{"formula": "rhombohedral Ga4P3As", "sg": "R-3m, No. 166", "case": "lattice fixed to that of In4P3As", "xc": "HSE06 hybrid DFT", "density of states within about 0.2 eV of the Fermi level [states/eV per atom]": 0.422}
{"formula": "rhombohedral AuPtLaZn", "sg": "R3m, No. 160", "case": "lattice fixed to that of MgLaPtAu", "xc": "BEEF-vdW", "density of states within about 0.2 eV of the Fermi level [states/eV per atom]": 0.466, "mean Fermi velocity [10⁵ m/s]": 5.883}